{"formula": "low-density amorphous InGaZnO4 (5.24 g/cm³)", "case": "O atom (bonded to 2 In and 1 Zn; 2.42 Å from the defect) at an O vacancy (charge +2; the missing O was bonded to 1 In, 1 Ga and 1 Zn; nearest metals In at 2.2 Å, Zn at 2.2 Å, Ga at 2.8 Å, Zn at 3.1 Å and In at 3.5 Å)", "xc": "LAK on r2SCAN geometries", "remark": "such values missed their lab check; a learned potential made the glass; includes a lasting rearrangement of the glass", "quadrupole coupling C_Q of ¹⁷O [MHz]": -4.82}
{"formula": "amorphous indium gallium zinc oxide with an atomic ratio of In:Ga:Zn = 1:2:1", "case": "O atom (bonded to 1 Ga and 2 Zn; to 1 In, 1 Ga and 2 Zn without the defect; 2.63 Å from the defect) at interstitial H (charge +1; as a hydroxyl; nearest metals Ga at 2.5 Å, In at 2.7 Å, Zn at 2.7 Å, In at 2.9 Å and Ga at 2.9 Å)", "xc": "LAK on r2SCAN geometries", "remark": "such values missed their lab check; a learned potential made the glass; the sign means little, as η is near 1", "quadrupole coupling C_Q of ¹⁷O [MHz]": -2.29}
{"formula": "amorphous indium gallium zinc oxide with an atomic ratio of In:Ga:Zn = 1:3:2", "case": "O atom (bonded to 1 In, 1 Ga and 2 Zn at 1.96 to 2.28 Å), defect-free, quenched sample 1", "xc": "LAK on r2SCAN geometries", "remark": "such values missed their lab check; a learned potential made the glass; the sign means little, as η is near 1", "quadrupole coupling C_Q of ¹⁷O [MHz]": -2.09}
{"formula": "indium gallium oxide (amorphous, 1 In per 5 Ga)", "case": "O atom (neighbours Ga at 1.83 Å (which has 4 O), Ga at 2.01 Å (5 O), In at 2.24 Å (5 O); 3.27 Å from the defect) at an O vacancy (charge 0; the missing O was bonded to 2 In and 2 Ga; nearest metals In at 2.0 Å, In at 2.0 Å, Ga at 2.1 Å, Ga at 2.5 Å and Ga at 3.1 Å)", "xc": "HSE06 on r2SCAN geometries", "remark": "such values missed their lab check; a learned potential made the glass", "quadrupole coupling C_Q of ¹⁷O [MHz]": -4.87, "field-gradient asymmetry η": 0.79}
{"formula": "amorphous indium gallium zinc oxide with an atomic ratio of In:Ga:Zn = 5:1:3", "case": "O atom (bonded to 3 In and 1 Zn; 2.75 Å from the defect) (the higher in coupling of 2 such) at an O vacancy holding one H (charge -1; as H on metal; the missing O was bonded to 2 In, 1 Ga and 1 Zn; nearest metals In at 1.8 Å, In at 1.9 Å, In at 2.7 Å, In at 3.3 Å and Ga at 3.6 Å)", "xc": "DFT-r2SCAN", "remark": "such values missed their lab check; a learned potential made the glass; it may ionize in a larger cell; metals trap two of the electrons, and in HSE06 such forms are almost never as stable as charge +1", "quadrupole coupling C_Q of ¹⁷O [MHz]": 1.66, "field-gradient asymmetry η": 0.40}
{"formula": "amorphous indium gallium zinc oxide with an atomic ratio of In:Ga:Zn = 5:1:6", "case": "O atom (bonded to 3 In and 1 Zn; 3.76 Å from the defect) at interstitial H (charge -1; as H on metal; nearest metals Zn at 1.7 Å, In at 2.0 Å, In at 2.8 Å, In at 3.0 Å and Zn at 3.1 Å)", "xc": "HSE06 on r2SCAN geometries", "remark": "such values missed their lab check; a learned potential made the glass; usually not the lowest form at this charge", "quadrupole coupling C_Q of ¹⁷O [MHz]": -2.53}
{"formula": "amorphous indium gallium zinc oxide with an atomic ratio of In:Ga:Zn = 3:1:1", "case": "O atom (bonded to 3 In; 2.72 Å from the defect) at interstitial H (charge -1; as H on metal; nearest metals In at 2.0 Å, In at 2.0 Å, In at 2.8 Å, In at 2.9 Å and In at 3.0 Å)", "xc": "LAK on r2SCAN geometries", "remark": "such values missed their lab check; a learned potential made the glass; usually not the lowest form at this charge; includes a lasting rearrangement of the glass", "quadrupole coupling C_Q of ¹⁷O [MHz]": 5.23}
{"formula": "amorphous indium gallium zinc oxide with an atomic ratio of In:Ga:Zn = 3:1:2", "case": "O atom (bonded to 2 In and 1 Ga; 3.61 Å from the defect) at an O vacancy holding one H (charge +1; as H on metal; the missing O was bonded to 2 In and 2 Zn; nearest metals Zn at 1.8 Å, In at 2.1 Å, In at 2.5 Å, Zn at 2.6 Å and In at 3.1 Å)", "xc": "LAK on r2SCAN geometries", "remark": "such values missed their lab check; a learned potential made the glass", "quadrupole coupling C_Q of ¹⁷O [MHz]": 4.24}
{"formula": "gallium zinc oxide (amorphous, 1 Ga per 5 Zn)", "case": "O atom (bonded to 4 Zn; 3.06 Å from the defect) at interstitial H (charge -1; as a hydroxyl; nearest metals Zn at 2.2 Å, Ga at 2.3 Å, Zn at 2.5 Å, Zn at 2.6 Å and Zn at 2.7 Å)", "xc": "HSE06 on r2SCAN geometries", "remark": "such values missed their lab check; a learned potential made the glass; metals trap two of the electrons, and in HSE06 such forms are almost never as stable as charge +1; includes a lasting rearrangement of the glass; the sign means little, as η is near 1", "quadrupole coupling C_Q of ¹⁷O [MHz]": 1.69}
{"formula": "amorphous indium gallium zinc oxide with an atomic ratio of In:Ga:Zn = 2:2:1", "case": "O atom (bonded to 2 Ga and 2 Zn; 3.06 Å from the defect) at interstitial H (charge -1; as a hydroxyl; nearest metals Zn at 2.3 Å, Zn at 2.4 Å, Ga at 2.7 Å, Zn at 2.7 Å and Ga at 2.7 Å)", "xc": "DFT-r2SCAN", "remark": "such values missed their lab check; a learned potential made the glass; the structure isn't a minimum in HSE06; metals trap two of the electrons, and in HSE06 such forms are almost never as stable as charge +1", "quadrupole coupling C_Q of ¹⁷O [MHz]": -3.24, "field-gradient asymmetry η": 0.66}
{"formula": "amorphous indium gallium zinc oxide with an atomic ratio of In:Ga:Zn = 4:2:3", "case": "O atom (bonded to 2 In and 1 Ga; 2.52 Å from the defect) at interstitial H (charge -1; as H on metal; nearest metals In at 1.7 Å, In at 2.1 Å, Zn at 2.9 Å, Ga at 3.0 Å and In at 3.1 Å)", "xc": "LAK on r2SCAN geometries", "remark": "such values missed their lab check; a learned potential made the glass; usually not the lowest form at this charge", "quadrupole coupling C_Q of ¹⁷O [MHz]": 3.89}
{"formula": "amorphous indium gallium zinc oxide with an atomic ratio of In:Ga:Zn = 1:1:4", "case": "O atom (bonded to 1 In, 1 Ga and 2 Zn; 2.62 Å from the defect) at interstitial H (charge -1; as a hydroxyl; nearest metals Zn at 2.3 Å, In at 2.6 Å, Ga at 2.7 Å, In at 2.8 Å and Ga at 2.8 Å)", "xc": "DFT-r2SCAN", "remark": "such values missed their lab check; a learned potential made the glass; it may ionize in a larger cell; metals trap two of the electrons, and in HSE06 such forms are almost never as stable as charge +1", "quadrupole coupling C_Q of ¹⁷O [MHz]": 2.21, "field-gradient asymmetry η": 0.75}
{"formula": "amorphous indium gallium zinc oxide with an atomic ratio of In:Ga:Zn = 1:1:2", "case": "O atom (bonded to 1 In and 2 Ga; 2.63 Å from the defect) at an O vacancy holding one H (charge -1; as H on metal; the missing O was bonded to 1 Ga and 2 Zn; nearest metals Zn at 1.6 Å, Zn at 1.9 Å, Ga at 2.0 Å, Zn at 2.9 Å and Ga at 3.3 Å)", "xc": "DFT-r2SCAN", "remark": "such values missed their lab check; a learned potential made the glass; it may ionize in a larger cell; metals trap two of the electrons, and in HSE06 such forms are almost never as stable as charge +1", "quadrupole coupling C_Q of ¹⁷O [MHz]": 5.04, "field-gradient asymmetry η": 0.83}
{"formula": "indium gallium oxide (amorphous, 2 In per 1 Ga)", "case": "O atom (bonded to 4 In at 2.17 to 2.47 Å), defect-free, quenched sample 1", "xc": "LAK on r2SCAN geometries", "remark": "such values missed their lab check; a learned potential made the glass", "quadrupole coupling C_Q of ¹⁷O [MHz]": -1.94}
{"formula": "amorphous indium gallium zinc oxide with an atomic ratio of In:Ga:Zn = 1:4:1", "case": "O atom (bonded to 1 In and 2 Ga at 1.86 to 2.11 Å) (the lower in coupling of 2 such), defect-free, quenched sample 1", "xc": "HSE06 on r2SCAN geometries", "remark": "such values missed their lab check; a learned potential made the glass", "quadrupole coupling C_Q of ¹⁷O [MHz]": 3.96}
{"formula": "amorphous In-Ga-Zn oxide (In:Ga:Zn = 1:3:6)", "case": "O atom (bonded to 1 In, 1 Ga and 1 Zn; 3.13 Å from the defect) at an O vacancy holding one H (charge -1; as H on metal; the missing O was bonded to 1 In, 1 Ga and 1 Zn; nearest metals Ga at 2.1 Å, Zn at 2.3 Å, Zn at 3.1 Å, In at 3.4 Å and Zn at 3.5 Å)", "xc": "LAK on r2SCAN geometries", "remark": "such values missed their lab check; a learned potential made the glass; it may ionize in a larger cell; metals trap two of the electrons, and in HSE06 such forms are almost never as stable as charge +1", "quadrupole coupling C_Q of ¹⁷O [MHz]": 3.65}
{"formula": "indium zinc oxide (amorphous, 1 In per 1 Zn)", "case": "O atom (bonded to 2 In and 2 Zn at 1.94 to 2.24 Å), defect-free, quenched sample 1", "xc": "r2SCAN with semicore states", "remark": "such values missed their lab check; a learned potential made the glass", "quadrupole coupling C_Q of ¹⁷O [MHz]": 1.80}
{"formula": "amorphous In-Ga-Zn oxide (In:Ga:Zn = 3:2:1)", "case": "O atom (bonded to 3 In; 2.86 Å from the defect) at an O vacancy (charge +2; the missing O was bonded to 2 In and 1 Ga; nearest metals In at 2.2 Å, Ga at 2.3 Å, In at 2.6 Å, In at 3.0 Å and Ga at 3.4 Å)", "xc": "HSE06 on r2SCAN geometries", "remark": "such values missed their lab check; a learned potential made the glass", "quadrupole coupling C_Q of ¹⁷O [MHz]": 5.62}
{"formula": "amorphous In-Ga oxide (In:Ga = 3:1)", "case": "O atom (bonded to 2 In and 1 Ga at 1.81 to 2.09 Å), defect-free, quenched sample 1", "xc": "LAK on r2SCAN geometries", "remark": "such values missed their lab check; a learned potential made the glass", "quadrupole coupling C_Q of ¹⁷O [MHz]": 5.28}
{"formula": "amorphous In-Ga-Zn oxide (In:Ga:Zn = 2:1:1)", "case": "O atom (bonded to 1 In, 1 Ga and 2 Zn; 2.96 Å from the defect) at interstitial H (charge -1; as H on metal; nearest metals Zn at 1.7 Å, Zn at 1.7 Å, In at 2.5 Å, Ga at 3.0 Å and Zn at 3.2 Å)", "xc": "LAK on r2SCAN geometries", "remark": "such values missed their lab check; a learned potential made the glass; usually not the lowest form at this charge", "quadrupole coupling C_Q of ¹⁷O [MHz]": 3.16}
{"formula": "glassy Ga2O3", "case": "O atom (bonded to 3 Ga at 1.86 to 2.02 Å), defect-free, quenched sample 4", "xc": "HSE06 on r2SCAN geometries", "remark": "such values missed their lab check; a learned potential made the glass", "quadrupole coupling C_Q of ¹⁷O [MHz]": 6.03}
{"formula": "indium gallium oxide (amorphous, 1 In per 1 Ga)", "case": "O atom (of a hydroxyl; neighbours Ga at 1.98 Å (which has 5 O), Ga at 2.04 Å (5 O), In at 2.44 Å (5 O); H at 1.001 Å; 1.0 Å from the defect) at interstitial H (charge -1; as a hydroxyl; nearest metals Ga at 2.4 Å, Ga at 2.5 Å, Ga at 2.5 Å, Ga at 2.8 Å and In at 2.9 Å)", "xc": "LAK on r2SCAN geometries", "remark": "such values missed their lab check; a learned potential made the glass; it may ionize in a larger cell; metals trap two of the electrons, and in HSE06 such forms are almost never as stable as charge +1; includes a lasting rearrangement of the glass", "quadrupole coupling C_Q of ¹⁷O [MHz]": -4.36, "field-gradient asymmetry η": 0.12}
{"formula": "amorphous In-Zn oxide (In:Zn = 1:5)", "case": "O atom (bonded to 3 Zn; 2.86 Å from the defect) at an O vacancy holding one H (charge +1; as H on metal; the missing O was bonded to 4 Zn; nearest metals Zn at 2.0 Å, Zn at 2.1 Å, Zn at 2.2 Å, Zn at 2.6 Å and Zn at 3.6 Å)", "xc": "DFT-r2SCAN", "remark": "such values missed their lab check; a learned potential made the glass; includes a lasting rearrangement of the glass", "quadrupole coupling C_Q of ¹⁷O [MHz]": 2.90, "field-gradient asymmetry η": 0.43}
{"formula": "indium zinc oxide (amorphous, 1 In per 3 Zn)", "case": "O atom (bonded to 3 In and 1 Zn; 3.68 Å from the defect) at an O vacancy (charge +2; the missing O was bonded to 1 In and 3 Zn; nearest metals Zn at 2.0 Å, Zn at 2.3 Å, In at 2.6 Å, Zn at 2.7 Å and Zn at 3.3 Å)", "xc": "HSE06 on r2SCAN geometries", "remark": "such values missed their lab check; a learned potential made the glass", "quadrupole coupling C_Q of ¹⁷O [MHz]": 3.77}